First-principles data

Crystal; Symmetry; System; Functional; Remark; ΔEf [eV]
hexagonal tantalum heminitride; P-31m; point defect Ta_i^0, supercell size: 27 atoms, chemical potential limit: N-rich; DFT-PBE; -; 11.2
tetragonal MnCoNi6 intermetallic; P4/mmm; point defect V_Co^0, 32 atoms per supercell, pure elements as reference; MACE-MPA-0 (machine-learned potential); -; 1.3
MoSeTe; P-6m2; neutral Se vacancy, 24-atom cell, from the pure elements; DFT (LDA); doubtful: it includes the strain energy of another functional's geometry; 3.7
orthorhombic barium strontium titanium oxide (Ba2SrTi3O9); Pmm2; point defect V_O^0 (site 1 of 6), 30 atoms per supercell, pure elements as reference; MACE-MPA-0 (machine-learned potential); -; 5.1
monoclinic lanthanum yttrium niobium oxide (LaYNb2O8); C2; point defect Nb_i^0, 24 atoms per supercell, pure elements as reference; DFT-PBE; -; 2.8
orthorhombic hafnium titanium nitride (HfTiN); Cmmm; point defect V_N^0 (next to 2 Hf and 4 Ti), 24 atoms per supercell, pure elements as reference; PET-MAD-S 1.6 (machine-learned potential); -; 4.5
monoclinic scandium yttrium nitride (Sc4YN5); C2/m; point defect V_N^0 (next to 4 Sc and 2 Y), 50 atoms per supercell, pure elements as reference; DFT-PBE; -; 3.0
hexagonal diamond (carbon); -; point defect F_i^0, 72 atoms per supercell, pure elements as reference; DFT-r2SCAN; -; 12.2
Hf3ZrO8; P-42m; neutral O vacancy (10-fold site), 24-atom cell, from the pure elements; SevenNet-0+D3(BJ) (machine-learned potential); -; 6.7
tetragonal Ga2AlPAs2; I-4m2; point defect P_Ga^0, 30 atoms per supercell, pure elements as reference; DFT (LDA); doubtful: it includes the strain energy of another functional's geometry; 2.4
WMoS2Se2; P3m1; neutral S vacancy (site 1 of 4), 36-atom cell, from the pure elements; PET-OMat-S+D3(BJ) (machine-learned potential); -; 3.5
CsCl-type MgAu; -; point defect Au_Mg^0, supercell size: 32 atoms, chemical potential limit: Mg-rich; DFT-PBEsol; -; 2.2
tetragonal TaWAl6 intermetallic; P4/mmm; point defect W_Ta^0, 32 atoms per supercell, pure elements as reference; vdW-DF-C09; doubtful: it includes the strain energy of another functional's geometry; 0.7
orthorhombic magnesium mercury fluoride (MgHgF4); Cmmm; point defect V_F^0 (2-fold site), 24-atom supercell at -0.8% (100) epitaxial strain ({110} in tetragonal indexing), pure-element chemical potentials; DFT-PBE; -; 3.4
monoclinic indium aluminum nitride (InAl2N3); Cm; point defect V_In^0 (site 2 of 2), 36 atoms per supercell, pure elements as reference; vdW-DF-cx; doubtful: it includes the strain energy of another functional's geometry; 6.1
O3-NaTiO2; -; point defect V_Ti^0, 28 atoms per supercell, pure elements as reference; DFT-PBE; -; 0.9
rhombohedral yttrium cadmium indium oxide (YCdInO4); R3m; point defect V_In^0, 28 atoms per supercell, pure elements as reference; DFT-PBE; doubtful: it includes the strain energy of another functional's geometry; 7.9
trigonal indium gallium nitride (In2GaN3); P3m1; point defect In_i^0, 36 atoms per supercell, pure elements as reference; DFT-PBE; -; 4.5
TeO2; P43212; neutral Te vacancy, 24-atom cell, O-rich; DFT-PBE; doubtful: it includes the strain energy of another functional's geometry; 4.0
tetragonal Ti2Pt2GeSi; P-4m2; point defect Pt_Ge^0, referenced to the elemental phases, 48 atoms per supercell, biaxial ε∥ = -0.75% in (001); DFT-r2SCAN; doubtful: it includes the strain energy of another functional's geometry; 2.5
orthorhombic NbWAl6 intermetallic; Cmmm; point defect V_Al^0 (site 3 of 3), 32 atoms per supercell, pure elements as reference; DFT-r2SCAN; -; 0.6
hexagonal titanium diboride; -; point defect V_Ti^0, supercell size: 24 atoms, chemical potential limit: B-rich; MACE-MPA-0 (machine-learned potential); -; 1.9
MgHgS2; R3m; neutral Mg vacancy, 28-atom cell, from the pure elements; MACE-MPA-0 (machine-learned potential); -; 4.6
monoclinic gallium aluminum nitride (Ga5AlN6); Cm; point defect Cu_i^0, 36 atoms per supercell, pure elements as reference; DFT-PBE; doubtful: it includes the strain energy of another functional's geometry; 6.7
Ga3AlO6; R3; neutral Al vacancy, 40-atom cell, from the pure elements; DFT-PBE; -; 11.8
kyanite (Al2SiO5); -; point defect V_Si^0 (site 1 of 2), 32 atoms per supercell, pure elements as reference; MACE-MPA-0 (machine-learned potential); -; 14.8
trigonal In2Ga2SSe3; P3m1; point defect Se_S^0, 32 atoms per supercell, pure elements as reference; SevenNet-l3i5+D3(BJ) (machine-learned potential); -; 0.1
monoclinic scandium indium nitride (ScInN2); P2/m; point defect V_In^0 (site 2 of 2), 24 atoms per supercell, pure elements as reference; DFT-r2SCAN; -; 5.5
rhombohedral Al2PSb; R3m; point defect F_i^0, 28 atoms per supercell, pure elements as reference; r²SCAN+D4; -; -3.4
InGaBAs3; P3m1; neutral In-on-Ga antisite, 24-atom cell, from the pure elements; DFT-PBE; -; 0.6
trigonal tantalum molybdenum nitride (TaMoN2); P-3m1; point defect V_N^0, 36 atoms per supercell, pure elements as reference; MACE-MPA-0 (machine-learned potential); -; 2.0
GeSi7; I-42m; neutral Si vacancy (site 1 of 3), 32-atom cell, Ge-rich; PET-OMAD-S (machine-learned potential); -; 3.3